According to HSE06 on r²SCAN geometries, an O atom (bonded to 3 In and 1 Zn at 2.05 to 2.23 Å) in amorphous InGaZnO4 (cooled at 3 K/ps) (defect-free, quenched sample 4) (remark: such values missed their lab check; a learned potential made the glass) has a C_Q(¹⁷O) of 2.38 MHz. At the PBEsol level, the [1-10](338) symmetric tilt grain boundary in C11b-type WSi2 (remark: not checked against measurements; a lower structure may exist) shows a σ_GB (grain boundary energy) of 2.304 J/m2. According to r²SCAN-D4//ωB97X-D3(BJ), the I-loss channel forming CrI2⁻ in DEA to gaseous CrI3 (remark: not checked against measurements) has a 0 K thermochemical limit for the reaction of -1.00 eV. At the r2SCAN level, interstitial N in bixbyite In2O3 (space group Ia-3) (in its lowest form at each charge) (remark: not checked against measurements) shows a (3+/2+) level relative to the valence band maximum of 0.27 eV, a pressure dependence of the (+3/+2) level above E_V, d(E_T − E_V)/dP of -31 meV/GPa and a pressure derivative of the (+3/+2) level depth below the conduction-band minimum of 64 meV/GPa.